According to r2SCAN+D3(BJ), a neutral silicon vacancy (V(Si)) (4-fold site) in Si6C5Ge [#21] (48-atom cell, from the pure elements) (remark: doubtful: the cell isn't fully relaxed) has an energy of formation of 6.02 eV.